Calculated properties

Within r2SCAN meta-GGA, Ba₂Ag₂SeSF₂ in P4mm is found to have a largest shear thickness coupling k2 of 0.1 %, a largest clamped film e31f of 0.08 C/m² and a largest harvesting figure of 0.05 GPa. Within r2SCAN+rVV10 and r2SCAN, InAl₂Sb₃ in Cc is found to have a largest shear thickness coupling k2 of 0.2 %, a largest clamped film e31f of 0.09 C/m² and a largest harvesting figure of 0.1 GPa.